First-principles data

formula & method & remark & result \\
\hline
Mo(C$_{2}$H$_{5}$)F$_{3}$* → MoF$_{3}$* + C$_{2}$H$_{5}$* on Mo(110) & rev-vdW-DF2 & - & Mo-C distance in the transition state (breaking bond) 2.38 Å; magnitude of the transition state's imaginary frequency (rigid slab) 93 cm-1; net Bader charge on the adsorbate in the transition state -1.16 e; zero-point correction to the forward barrier -0.04 eV \\
decomposition of adsorbed Mo(CO)$_{2}$ to adsorbed Mo(CO) and CO over the Mo/N-terminated (001) surface of β-Mo$_{2}$N & rev-vdW-DF2 & the saddle has no imaginary mode on a rigid slab & Mo-C distance in the transition state (breaking bond) 3.00 Å; net Bader charge on the adsorbate in the transition state -1.33 e; zero-point correction to the forward barrier 0.00 eV \\